r2SCAN ΔSCF on r2SCAN+rVV10 geometries run on hydroxylated monoclinic HfO2(-111), with 2.3 terminal OH, 2.3 bridging OH and 2.3 H2O per nm², surface O atom (bonded to 2 H and Hf; donating an H bond to O; 0.2 Å below the adsorbate-free surface's top heavy atom) beside intact adsorbed HfCl4, coverage 0.76 per nm² (remark: its lab check passed, but had no case like this; a bond of the surface opens) finished: E_B(O 1s) (adsorbate-free surface E_vac = 0, calibrated to one experimental line) = 538.77 eV, ΔBE(O 1s) vs. the substrate peak = 4.03 eV, initial-state component of the O 1s binding energy shift with respect to the substrate line = 2.13 eV, O 1s XPS shift due to final-state effects, measured from the substrate's own peak = 1.90 eV